When SnHfGe2O8 in I-4m2 is calculated with MACE-MPA-0 (machine-learned potential), the volume is 12 Å³ per atom.
We ran r²SCAN on SnNbCa2O6 in I4/m (under 7.5 GPa pressure) and found that its change in volume is -4.445 %.
We ran PBE+SOC on a nanosheet of SiTe2 and found that its density of states within about 0.2 eV of the Fermi level is 0.471 states/eV per atom.
We ran MACE-MPA-0 (machine-learned potential) on SnLi2Br4Cl2 in I4/mmm and found that its lowest optical phonon at the zone centre (negative if imaginary) is -166.6 cm⁻¹.